DFT results

We ran r2SCAN+rVV10 on the reaction SiH2(g) + Cl* → SiH2Cl* (insertion in a surface bond) at a surface Si atom on Cl/Si(001)-(2×1) (2.36 nm² cell) and found that its length of the new Si-Si bond in the product is 2.36 Å and its length of the new Si-Cl bond in the product is 2.04 Å. When the reaction SiHCl3(g) → SiHCl2* + Cl* (dissociative adsorption) at the two atoms of one dimer (bare Si and bare Si) on Si(001) 2×1 surface, H-terminated away from the reaction site, with one C atom immediately beneath the site (2.36 nm² cell) is calculated with r2SCAN+rVV10, the length of the new Si-Si bond in the product is 2.33 Å and the length of the new Cl-Si bond in the product is 2.08 Å. When the reaction SiH4(g) → SiH3* + H* (dissociative adsorption) at the two atoms of one dimer (bare Si and bare Si) on clean (2×1)-reconstructed Si0.5Ge0.5(001) (2.46 nm² cell) is calculated with r2SCAN+rVV10 (remark: one random arrangement of the alloy), the length of the new Si-Si bond in the product is 2.33 Å and the length of the new H-Si bond in the product is 1.49 Å. When the reaction SiH4(g) → SiH3* + H* (dissociative adsorption) at the two atoms of one dimer (bare Si and bare Si) on adsorbate-free Si(001)-2×1 with one Sb atom on the nearest crystallographically similar top site not bonded to the site (2.36 nm² cell) is calculated with r2SCAN+rVV10, the length of the new Si-Si bond in the product is 2.34 Å and the length of the new H-Si bond in the product is 1.49 Å.